According to ωB97X-D3(BJ), the transition state for the gas-phase ligand-exchange reaction WH(CH3)5 + SiH4 → WH2(CH3)4 + SiH3CH3 (via the spin-singlet route) has an interatomic distance R(W-C) of the cleaving bond of 2.56 Å, a Mayer bond order of the breaking W–C bond of 0.29, an interatomic distance R(Si-H) of the cleaving bond of 2.27 Å, a Mayer bond order of the breaking Si–H bond of 0.08, a length of the forming W–H bond of 1.68 Å and a forming-bond W-H Mayer BO of 0.84.